First-principles data

compound & space group & case & method & result \\
\hline
hafnium digermanide (HfGe$_2$) & Cmcm & - & r2SCAN meta-GGA & work of adhesion to Zn(0001) by r2SCAN 1.02 J/m²; energy of the interface with Zn(0001) by r2SCAN 0.57 J/m²; wetting ratio with Zn(0001) by r2SCAN 1.314 \\
ψ-Au$_3$In$_2$ & - & - & r2SCAN meta-GGA & work of adhesion to Zn(0001) by r2SCAN 0.81 J/m²; energy of the interface with Zn(0001) by r2SCAN 0.22 J/m²; wetting ratio with Zn(0001) by r2SCAN 1.039 \\
Mo$_9$Ni$_7$P$_6$ & P$\bar{1}$ & partner: Zn(0001), face: (0 1 0) & r2SCAN meta-GGA & work of adhesion to Zn(0001) by r2SCAN 2.32 J/m²; wetting ratio with Zn(0001) by r2SCAN 2.977 \\
NiCuAl & P3m1 & partner: Zn(0001) & r2SCAN meta-GGA & work of adhesion to Zn(0001) by r2SCAN 2.14 J/m²; wetting ratio with Zn(0001) by r2SCAN 2.749 \\
WAlSi & P3$_2$12 & - & r2SCAN meta-GGA & work of adhesion to Zn(0001) by r2SCAN 2.30 J/m² \\
Hf3Ta2Ge3 & P63/mcm & partner: Zn(0001), face: (1 1 1) & r2SCAN meta-GGA & work of adhesion to Zn(0001) by r2SCAN 2.10 J/m²; wetting ratio with Zn(0001) by r2SCAN 2.697 \\
Nb$_4$Sn$_3$ & I4/mmm & - & r2SCAN meta-GGA & work of adhesion to Zn(0001) by r2SCAN 0.53 J/m²; energy of the interface with Zn(0001) by r2SCAN 0.45 J/m²; wetting ratio with Zn(0001) by r2SCAN 0.685 \\
CuGe & Imma & - & r2SCAN meta-GGA & work of adhesion to Zn(0001) by r2SCAN 1.08 J/m²; energy of the interface with Zn(0001) by r2SCAN 0.21 J/m²; wetting ratio with Zn(0001) by r2SCAN 1.392 \\
Cu2HfIn & Fm-3m & - & r2SCAN meta-GGA & work of adhesion to Zn(0001) by r2SCAN 2.19 J/m²; wetting ratio with Zn(0001) by r2SCAN 2.807 \\
MoNiP & P$\bar{6}$2m & - & r2SCAN meta-GGA & work of adhesion to Zn(0001) by r2SCAN 1.85 J/m²; wetting ratio with Zn(0001) by r2SCAN 2.372 \\
TiTa3C4 & Pm-3m & - & r2SCAN meta-GGA & work of adhesion to Zn(0001) by r2SCAN 1.00 J/m²; wetting ratio with Zn(0001) by r2SCAN 1.28 \\